| compound | space group | method | formation energy [eV/atom] |
|---|---|---|---|
| Sr4AsS2 | Cmmm | r2SCAN+rVV10 | -1.82 |